* a-GaZnO (Ga:Zn = 2:1), Ga atom (bonded to 5 O; 3.65 Å from the defect) at an O vacancy holding one H (charge +1; as H on metal; the missing O was bonded to 3 Ga; nearest metals Ga at 1.8 Å, Ga at 1.9 Å, Ga at 2.8 Å, Ga at 3.5 Å and Ga at 3.7 Å): DFT-r2SCAN (remark: not checked against measurements; a learned potential made the glass; includes a lasting rearrangement of the glass; without the cell's charged background, about 0.2 eV higher per unit of positive charge; with the core hole its sign may differ) initial-state gallium 1s core-electron binding energy minus its mean value in the film without defects -0.16 eV, initial-state Ga 1s core-level binding energy shift relative to the same atom in the defect-free structure 0.22 eV